Computed values

One impact of a neutral 25 eV Ar atom on clean Si(100)-p(2×2) asymmetric-dimer surface after addition of 13.5 F/nm² (incident along the normal, on a line that passes 1.99 Å from F 0.9 Å above the top and 1.23 Å from F 0.2 Å below the top, slab at 0 K, depths below the host's highest atom, negative above it) was studied in r2SCAN molecular dynamics (remark: one trajectory, not a mean), where its projectile depth at 32.7 fs equals -0.33 Å, its projectile depth at 40.5 fs equals 0.24 Å, its projectile depth at 89.6 fs equals 1.30 Å, its projectile depth at 161.6 fs equals -0.33 Å, its projectile depth at 215.6 fs equals -1.92 Å and its projectile depth at 269.6 fs equals -3.56 Å.
Within HSE06 (partly with r2SCAN force constants) + T-matrix and Boltzmann transport, Si_Be in alpha-BeO (charge state +2, free-carrier scattering neglected, defect concentration 1 × 10²⁰ cm⁻³) (remark: the same calculation in r2SCAN missed its lab check on dopants that give free carriers; the defect's scattering is probably a little low) is found to have an average phonon-defect relaxation rate 1/τ at 3 THz, force-constant change only of 0.12 ns⁻¹, an average phonon-defect relaxation rate 1/τ at 4 THz, force-constant change only of 0.44 ns⁻¹, an average phonon-defect relaxation rate 1/τ at 6 THz, force-constant change only of 2.4 ns⁻¹, an average phonon-defect relaxation rate 1/τ at 8 THz, force-constant change only of 8.5 ns⁻¹, an average phonon-defect relaxation rate 1/τ at 12 THz, force-constant change only of 58 ns⁻¹ and an average phonon-defect relaxation rate 1/τ at 16 THz, force-constant change only of 170 ns⁻¹.
A Zn atom (bonded to 4 O; 3.40 Å from the defect) (the lower in coupling of 2 such) at interstitial H (charge -1; as a hydroxyl; nearest metals Zn at 2.4 Å, Zn at 2.4 Å, Ga at 2.7 Å, In at 3.0 Å and Zn at 3.4 Å) in low-density non-crystalline InGaZnO₄ (mass density 5.24 g/cm³) was studied in DFT-r2SCAN (remark: such values missed their lab check; a learned potential made the glass; metals trap two of the electrons, and in HSE06 such forms are almost never as stable as charge +1; includes a lasting rearrangement of the glass), where its QCC C_Q for Zn-67 equals -33.6 MHz and its asymmetry η_Q of the quadrupole coupling tensor equals 0.75.
Within DFT-PBEsol, atomic oxygen adsorbed on the (111) surface of Cu [Fm-3m] (step adsorption of O on unreconstructed Cu(557), A steps ({100} microfacets), 12.4 Å wide terraces, 1 O per 7.6 Å of step, binding to 2 Cu in the edge row and 2 at the bottom of the step) is found to have a z − z(unrelaxed step edge) of -0.40 Å, a Δx from the unrelaxed step edge (+x towards the lower terrace) of 1.27 Å and a shortest oxygen-copper distance of 1.93 Å.
Within optB86b-vdW on r2SCAN geometries, Co_V in VN [P-6m2] (chemical potentials bounded by the elemental phases or spontaneous vacancy formation, competing compounds not considered) (remark: not checked against measurements) is found to have a solution energy of Co under V-rich conditions, relative to bulk Co of 3.48 eV and a solution energy of Co under N-rich conditions, relative to bulk Co of 0.74 eV.
an unsupported 6-cation-layer ZrO₂ (010) slab cleaved from the monoclinic P21/c phase (2 H₂O adsorbed on each surface per 27 Å² cell) was studied in one-shot HSE06 on r2SCAN+rVV10 orbitals and geometries (remark: not checked against measurements), where its total energy referenced to the bulk monoclinic (P21/c) crystal and isolated H₂O molecules at T = 0 K equals -20.3 meV per cation.
the reaction SiHCl3* → SiHCl2* + Cl* on Mo/Si-terminated tetragonal MoSi2(110) was studied in rev-vdW-DF2 (remark: not checked against measurements), where its surface reaction energy ΔE, each adsorbate in its own cell equals -0.27 eV.
Within r2SCAN-D4//ωB97X-D3(BJ), the reaction LaOF(g) + e⁻ → LaO⁺(g) + F⁻(g) + e⁻ (remark: not checked against measurements) is found to have a 0 K thermochemical threshold energy of 8.13 eV.
dissociative ionization of gaseous VCl₃(SH) by electron impact to give VCl₃ + SH⁺ + 2 e⁻ was studied in PBE0-D3(BJ)//ωB97X-D3(BJ) (remark: not checked against measurements), where its 0 K thermochemical threshold energy equals 12.60 eV.
a single Ru adatom on bare C54-TiSi2(001) was studied in rev-vdW-DF2 (remark: the same calculation in r2SCAN+rVV10 missed its lab check on barriers; the adatom is metastable, as it's lower once it enters or rearranges the surface; it may sink or react before it hops; probably depends on the cell's size; the thin slab distorts; the surface is metastable, as it has a lower form), where its adatom migration barrier for hopping in the most favorable direction equals 0.441 eV and its surface migration energy by the hopping mechanism, second easiest direction equals 0.497 eV.
The etch step H(g) → H (on its neighbour Si), with the surface's Ge-Si parted (the first reaction of H• near the Ge-Si dimer bond of (*Si)2(*SiCl)GeCl) on Si₀.₅Ge₀.₅(100)-(2×1), with one Cl on each dimer atom (four-coordinate silicon site, initial bond distances 2.04 Å to chlorine and 2.38, 2.39 and 2.46 Å to germanium, 1.22 nm² cell) was studied in r2SCAN+rVV10 (remark: its electronic state is in doubt; one random arrangement of the alloy), where its length of the newly formed Si-H bond in the product equals 1.49 Å.
Within r2SCAN+rVV10, antipolar orthorhombic (Pbca) ZrO2 with Ce on 12.5% of the cation sites, with the dopants filling adjacent cation planes in turn, normal to the polar phase's c axis (Zr₂₈Ce₄O₆₄ supercell, zero stress) (remark: not checked against measurements) is found to have a relative energy with respect to the ferroelectric Pca2_1 phase of -10.0 meV per formula unit.
the gas-phase ion-pair formation e⁻ + CFClI2 → CFClI⁺ + I⁻ + e⁻ was studied in r2SCAN-D4//ωB97X-D3(BJ) (remark: not checked against measurements), where its 0 K thermochemical threshold energy equals 6.57 eV.
An H atom (neighbours Zn at 1.70 Å (which has 4 O), In at 1.82 Å (5 O); nearest O at 2.62 and 2.65 Å) at an O vacancy holding one H (charge +1; as H on metal; the missing O was bonded to 1 In, 1 Ga and 2 Zn; nearest metals In at 1.9 Å, Zn at 2.0 Å, Zn at 2.1 Å, Ga at 2.2 Å and Ga at 3.6 Å) in amorphous In-Ga-Zn oxide (In:Ga:Zn = 2:1:1) was studied in DFT-r2SCAN (remark: such values missed their lab check, which had only other elements; a learned potential made the glass), where its ²H QCC (C_Q) equals 0.084 MHz and its asymmetry η_Q of the quadrupole coupling tensor equals 0.02.
aqueous complex formation ([Cu(H₂O)₆]^2+ + C₅H₇NO₄^2- = [Cu(C₅H₇NO₄)(H₂O)₃] + 3 H₂O) (ligand, in any protonation state: L-glutamate) was studied in ωB97M-V/SMD//B3LYP-D4 with 12 explicit outer waters (remark: this method missed its lab check; the method's mean absolute error on like measurements is 1.8 log units), where its binding constant expressed as log10 K at 25 °C equals 10.1 and its standard free energy of reaction (ΔG°_r, 25 °C) equals -57.7 kJ mol⁻¹.
gaseous In(CF3) (name: (trifluoromethyl)indium) was studied in ωB97X-D3(BJ), where its distance between the indium and carbon atoms equals 2.318 Å.
the first transition state in the aqueous cleavage of the B-O bond of B(OH)2-OSi(OH)3 (a cluster model of borosilicate glass) by H2F3⁻ (3 further explicit waters, etchant at 1 mol/L, associative path; at this point: B-F forms and H transfer) was studied in B3LYP-D4/C-PCM, where its interatomic distance r(B-O) for the bond to the departing group equals 1.393 Å, its imaginary frequency magnitude equals 337 cm^-1, its forming B–F bond distance equals 1.960 Å and its entering group–reaction centre–leaving group angle equals 100 degrees.
MoCl5 adsorbed on amorphous WO3 with 4.1 OH per nm² (a model of tungsten's native oxide) (1.46 nm² cell, gas at 10 Pa) was studied in transition-state theory on rev-vdW-DF2//r2SCAN+rVV10 (remark: not checked against measurements; one patch of a glass that a learned potential made), where its log10 of the fractional coverage of physisorbed or chemisorbed intact molecules in equilibrium with the gas at 250 °C, not counting reactions equals -3.5.
the gas-phase reaction SiMe3(OEt) → SiMe3 + OEt was studied in CCSD(T)//PBE0-D3(BJ) (remark: not checked against measurements), where its bond dissociation enthalpy at 298 K equals 496.7 kJ mol⁻¹.
the gas-phase ion-pair formation e⁻ + SeH(OMe) → Se(OMe)⁺ + H⁻ + e⁻ was studied in CCSD(T)//ωB97X-D3(BJ) (remark: not checked against measurements), where its 0 K thermochemical threshold energy equals 10.99 eV.
Within r2SCAN-D4//ωB97X-D3(BJ), gaseous Ir(NMe2)2⁻ (singlet, anion of: bis(dimethylamido)iridium) is found to have an electronic energy difference (triplet minus singlet) of 0.53 eV.
Within DFT-r2SCAN, Ta-decorated (21-31) twin boundary in hcp Ru (Ru substitutional site, 2.4 Å off the boundary plane, 1 solute/0.93 nm²) (remark: this method missed its lab check) is found to have a ΔE_seg (bulk Ru substitutional reference, negative = exothermic segregation) of -0.33 eV.
Within scalar-relativistic r2SCAN, an isolated pair of neutral Ru and Sn atoms (lowest electronic state found, spin-unrestricted) is found to have a total spin squared ⟨S²⟩ at an interatomic distance of 1.4 Å of 0.00, a total spin squared ⟨S²⟩ at an interatomic distance of 1.5 Å of 0.19, a total spin squared ⟨S²⟩ at an interatomic distance of 1.6 Å of 0.30, a total spin squared ⟨S²⟩ at an interatomic distance of 1.8 Å of 2.03, a total spin squared ⟨S²⟩ at an interatomic distance of 2 Å of 2.05 and a total spin squared ⟨S²⟩ at an interatomic distance of 2.2 Å of 2.15.
Within r2SCAN+rVV10, a single Mo adatom on one layer of pseudomorphic W on Ta(110) (remark: the added element's arrangement is assumed) is found to have a nearest W neighbor distance at the minimum-energy binding site of 2.43 Å, a Δz from the clean surface's topmost atom, at the most stable binding site of 1.34 Å, a Bader charge at the lowest-energy site of -0.27 e and an absolute Hirshfeld spin moment of the adatom at its most stable site of 0.00 μB.
PH adsorbed on RhSi(011) (MnP type, b < a < c setting) with Si termination was studied in optB88-vdW//rev-vdW-DF2 (remark: the same calculation in rev-vdW-DF2 missed its lab check), where its energy of formation from PH₃(g) and H₂(g) equals -0.97 eV.
Within ωB97X-D3(BJ), gaseous SiCl(OSiH3) (name: chloro(siloxo)silicon) is found to have a distance from the silicon centre to a ligand chlorine atom of 2.108 Å, a distance from the silicon centre to a ligand oxygen atom of 1.629 Å and a Cl-Si-O angle (at the central atom) of 101 degrees.
the reaction Al(N(CH3)2)Cl* → Al(N(CH3)2)* + Cl* on Al-terminated θ-CuAl2(001) was studied in rev-vdW-DF2 (remark: this method missed its lab check; the surface itself rearranges), where its energy barrier for the surface reaction from the adsorbed initial state equals 0.78 eV.
NiSi [Pnma] (Ni-rich by 0.2 at.%) was studied in RPBE + dilute-defect thermodynamics (remark: the same calculation in r2SCAN missed its lab check on diffusion in compounds; a lower path may exist), where its apparent activation energy for diffusion parallel to c by the Ni vacancy mechanism at 300 °C, formation and migration energies combined equals 4.26 eV, its E_a = E_f + E_m for diffusion along [001] mediated by Ni antisite-vacancy pairs at 300 °C, effective value equals 2.04 eV, its E_a = E_f + E_m for diffusion along [001] mediated by Si antisite-vacancy pairs at 300 °C, effective value equals 7.61 eV and its Q_eff for c-axis diffusion via divacancies at 300 °C, E_f + E_m equals 3.09 eV.
an adlayer of atomic H on Al-terminated γ-TiAl(110) (1.37 nm² cell) was studied in rev-vdW-DF2, where its Φ at 6.6 adsorbates per nm² equals 3.94 eV, its mean Bader partial charge summed over each adsorbate, at 6.6 adsorbates per square nanometer equals -0.84 e, its Φ at 8.8 adsorbates per nm² equals 3.82 eV, its mean Bader partial charge summed over each adsorbate, at 8.8 adsorbates per square nanometer equals -0.85 e, its Φ at 11.0 adsorbates per nm² equals 4.58 eV and its mean Bader partial charge summed over each adsorbate, at 11.0 adsorbates per square nanometer equals -0.82 e.
Within DFT-PBEsol, Ti(0001) under 1.5% of biaxial compression (remark: the program warned about an electronic state) is found to have an E_d − E_F (outermost-layer Ti atoms) of 1.08 eV.
The (Oᵢ–Oᵢ) defect complex in 4H-SiC [P6₃mc] (4H polytype, charge +1, spin 1/2, about Cs symmetry, nucleus: C with 4 Si at 1.87 to 1.90 Å, 2.93 Å from the atom with the most spin, mean of 2 alike) was studied in PBEsol on HSE06 geometries (remark: this charge is never the stable one), where its A_iso(¹³C) equals 12.6 MHz, its ¹³C anisotropic hyperfine parameter b (A∥ = a + 2b) equals 2.86 MHz and its site spin magnetisation (Voronoi-cell integration) equals 0.025 electrons.
Within transition-state theory on CCSD(T)//PBE0-D3(BJ), the gas-phase reaction Rh(C5Me5)(chd) + H2 → RhH(chd) + C5Me5H (chd: 1,3-cyclohexadiene) (remark: not checked against measurements; the saddle lies below the separated products; oxidative addition wasn't searched) is found to have a log10(k′/s⁻¹), with k′ the pseudo-first-order rate constant at 100 Pa co-reactant and 200 °C of -18.4, a log10(k′/s⁻¹), with k′ the pseudo-first-order rate constant at 100 Pa co-reactant and 300 °C of -13.6 and a log10(k′/s⁻¹), with k′ the pseudo-first-order rate constant at 100 Pa co-reactant and 400 °C of -11.1.